DFT results

| compound | symmetry | functional | net magnetic moment [μB/atom] |
|---|---|---|---|
| orthorhombic K2TeI2Cl4 | Pnnm, #58 | r²SCAN+rVV10 | 0.0 |